{"compound": "As2Sr3", "space_group": "Immm", "method": "HISS", "calculated electronic band gap [eV]": 0.86}
{"compound": "Ni4ZnAl3", "space_group": "P4/mmm", "system": "(110) surface, 6.1 Å film", "method": "HSE12", "calculated electronic band gap [eV]": 0.00}
{"compound": "In2Rh", "space_group": "Fm-3m", "system": "(111)-oriented surface, 3.6 Å film", "method": "HISS", "calculated electronic band gap [eV]": 0.00}
{"compound": "K2NbO4Rb", "space_group": "I-42m", "method": "HISS", "calculated electronic band gap [eV]": 5.94}